{"compound": "rhombohedral Au6 Ca2 Zn3", "space_group": "R-3c", "method": "DFT-r2SCAN", "E_form [eV/atom]": -0.6}
{"compound": "rhombohedral Cr3 Ni1 O24 S6", "space_group": "R3", "method": "r2SCAN+U", "elastic modulus c11 [GPa]": 110, "elastic modulus c12 [GPa]": 21.2, "elastic modulus c13 [GPa]": 46.1, "elastic modulus c33 [GPa]": 107, "elastic modulus c44 [GPa]": 48.5, "elastic modulus c14 [GPa]": -7.5}
{"compound": "La3Zn2In", "space_group": "Cmmm", "method": "DFT-r2SCAN", "DOS at the Fermi level [per eV per atom]": 1.16}
{"compound": "rhombohedral C33H33Fe3MoO3P3", "space_group": "R3", "method": "r2SCAN+rVV10", "n(Mo 4d) per atom summed over filled states": 5.6, "DOS-weighted average of E − E_VBM over occupied Mo 4d states [eV]": -1.89, "n(Fe 3d) per atom summed over filled states": 6.7, "DOS-weighted average of E − E_VBM over occupied Fe 3d states [eV]": -0.57, "n(H 1s) per atom summed over filled states": 0.7, "DOS-weighted average of E − E_VBM over occupied H 1s states [eV]": -6.71}
{"compound": "monoclinic Br2 I1 Nb1 O1", "space_group": "C2", "method": "r2SCAN+rVV10", "pressure derivative of the band gap [meV/GPa]": 9.4, "calculated bandgap volume deformation potential αV [eV]": -0.15, "calculated volume deformation potential of the minimum direct band gap [eV]": -0.39, "B [GPa]": 16.0}
{"compound": "orthorhombic Ag4 La3 Sn4", "space_group": "Immm", "method": "DFT-r2SCAN", "shortest Ag–Sn distance [Å]": 2.79, "shortest La–Sn distance [Å]": 3.30, "shortest La–Ag distance [Å]": 3.36}
{"compound": "tetragonal Ga6 In1 Zn1", "space_group": "P4/mmm", "method": "DFT-r2SCAN", "volume per atom [A^3/atom]": 19}
{"compound": "rhombohedral Ca2 Dy1 O6 U1", "space_group": "R3", "method": "r2SCAN+U", "net moment of the non-4f electrons [μB per formula unit]": 1, "magnetisation excluding the 4f contribution [T]": 0.079}